Calculated properties

RhAsSe [Pca21], on the lattice of RhAsS
functional: DD-RSH-CAM+SOC
calculated lowest direct bandgap: 2.022 eV